Calculated properties

Task: estimate the transition-state theory on ωB97M-V//r²SCAN+rVV10 result for the etch step (*O)2SiF2 + H2O(g) → (*O)SiF2(OH) + *OH (H2O breaking the Si-O back bond) on OH-terminated α-quartz SiO2(0001) (9.7 geminal silanols/nm²) (1.44 nm² cell) (remark: r2SCAN+rVV10 missed its lab check on barriers).
Answer: log10(rate/s⁻¹) per free site, from the gas at 1 Torr and 250 °C -5.8, log10(rate/s⁻¹) per free site, from the gas at 1 Torr and 600 °C -2.7, log10(k/s⁻¹) from the adsorbed state at 25 °C -11.9, log10(k/s⁻¹) from the adsorbed state at 250 °C -1.9 and log10(k/s⁻¹) from the adsorbed state at 600 °C 3.4